Simulation summary

| compound | space group | case | functional | remark | surface energy [J/m²] |
|---|---|---|---|---|---|
| NiFe5Hf6 | Immm | (001) facet, 6.6 Å thick | SevenNet-0 (machine-learned potential) | - | 2.3 |
| Al3PdY3Si2 | P-62m | (10-10) facet, 5.9 Å thick | HSEsol | doubtful: it includes the strain energy of another functional's geometry | 1.5 |